Within N12, Cd incorporated on the In sublattice in GaIn2Mg6 (space group P-62m) (sublattice concentration 1/6) (remark: doubtful) is found to have a density of states within about 0.4 eV of the Fermi energy of 0.315 states/eV per atom.
Vanadium incorporated on the Ta sublattice in Al4RuTaTi2 (space group Pmm2) (sublattice concentration 1/4) was studied in PBEsol, where its density of states within about 0.4 eV of the Fermi energy equals 0.695 states/eV per atom.
Within HSE06, the (010) B3C2Gd2 surface (space group Cmmm) (13.6 Å thick film) is found to have a workfunction of 5.3 eV.
Within HSE06, a neutral Zn vacancy (next to 3 S and 1 Te) in S4TeZn5 (space group I-4) (periodic cell with 30 atoms) is found to have a theoretical widest gap in the density of states around EF of 2.788 eV and a theoretical energy separation between the highest filled and lowest empty states of 0.000 eV.
the (100) CaIrPtSi2 surface (space group P4/nmm) (4.1 Å thick film) was studied in r2SCAN, where its surface energy σ equals 1.5 J m-2.
Within BLYP, Y incorporated on the Bi sublattice in tetragonal zircon BVO (space group I41/amd) (sublattice concentration 1/6) (remark: doubtful: it includes the strain energy of another functional's geometry) is found to have a substitutional energy of -6.7 eV.
As2CuY (space group I4/mmm) was studied in r2SCAN, where its ΔHf equals -0.9 eV per atom.
Ni incorporated on the Cu sublattice in Al3CuPt4Sr2 (space group P-4m2) (sublattice concentration 1/4) was studied in r2SCAN, where its substitutional energy equals 0.4 eV.
Within HSE06, a neutral Si vacancy (site 1 of 7) in Si7Sn3 (space group Imm2) (periodic cell with 30 atoms) is found to have a density of states within about 0.4 eV of the Fermi energy of 0.165 states/eV per atom.
Within CAM-B3LYP, PdSe3Sn (space group C2/m) is found to have a theoretical widest gap in the density of states around EF of 3.767 eV and a theoretical energy separation between the highest filled and lowest empty states of 3.767 eV.
Within PBEsol, In5As2Sb3 (space group C2/m) is found to have a density of states within about 0.2 eV of the Fermi energy of 0.553 states/eV per atom.
Within MS0, a neutral Sb vacancy (site 1 of 2) in Al8PAs5Sb2 (space group Cm) (48-atom cell) is found to have a cell spin magnetic moment of 1 μB and a maximum local spin moment of 0.086 μB.
the (11-20) strontium hexafluorogermanate surface (space group R-3m) (10.7 Å thick film) was studied in BEEF-vdW (remark: doubtful: it includes the strain energy of another functional's geometry), where its surface energy σ equals 0.2 J m-2.
Within MACE-MPA-0 (machine-learned potential), a neutral W-on-Ge antisite in W3MoGe2Si6 (space group C2/m) (36-atom cell, from the pure elements) is found to have a formation enthalpy of 1.7 eV.
monoclinic silver(I) carbonate was studied in SevenNet-0 (machine-learned potential), where its bulk modulus equals 41 GPa.
the (100) Ni2P2Tb surface (space group I4/mmm) (3.8 Å thick film) was studied in HSE06, where its workfunction equals 3.8 eV.
CuLi5O4 (space group P-1) was studied in r²SCAN+D3(BJ) (remark: doubtful), where its directionally averaged hole effective mass (harmonic mean) equals 2.315 m_e.
Within HSE06, N incorporated on the O sublattice (site 1 of 2) in CoO6Sc2Sn (space group R3) (sublattice concentration 1/24) is found to have a theoretical energy separation between the highest filled and lowest empty states of 2.670 eV, a cell spin magnetic moment of 13 μB and a maximum local spin moment of 3.011 μB.
Within vdW-DF-C09, Ba3P4Zn2 (space group C2/m) is found to have a ΔHf of -0.9 eV per atom.
LaMnOTe2 (space group C2/m) was studied in mBEEF (remark: not the ground state), where its density of states within about 0.4 eV of the Fermi energy equals 0.200 states/eV per atom and its maximum local spin moment equals 4.322 μB.
Within LAK, half-Heusler AsHfIr (space group F-43m) is found to have a volume of 19 Å^3/atom.
Within r2SCAN, the (110) Ba2O7Ta2 surface (space group C2/m) (18.6 Å thick film) is found to have an E_vac − E_CBM of 1.9 eV.
Within r2SCAN, Ge10PbS2Se10Sn (space group Cm) is found to have a ρ of 5.439 g/cm³, an average nearest-neighbor distance of 2.617 Å, an a of 13.69 Å, a length of lattice vector b of 7.884 Å, a c lattice constant of 12.76 Å and a lattice parameter β (conventional cell) of 122.3 deg.
Within r2SCAN, the (10-11) Pt3Zn2 surface (space group R-3m) (4.8 Å thick film) is found to have a surface energy σ of 1.8 J m-2.